## AgNO3 (R3c, #161), Ca replacing Ag
r2SCAN with HSE06 band edges results
remark: further charges may be stable
unpaired electrons (charge +1): 0.00
unpaired electrons (charge 0): 1

## ordered W0.5Mo0.5S2 (Amm2, #38), Re replacing W
r2SCAN+rVV10 with HSE06 band edges results
unpaired electrons (charge +1): 0.00
unpaired electrons (charge 0): 1
unpaired electrons (charge -1): 0.00

## Li2GeO3 (Cmc21, #36), N replacing O, site at 0 0.37 0.86, multiplicity 4, Wyckoff letter a
r2SCAN with HSE06 band edges results
remark: further charges may be stable
unpaired electrons (charge 0): 1
unpaired electrons (charge -1): 0.00

## Cs2Te2 (Pbam, #55), N replacing Te
r2SCAN+rVV10 with HSE06 band edges results
unpaired electrons (charge +1): 2
unpaired electrons (charge 0): 1
unpaired electrons (charge -1): 0.00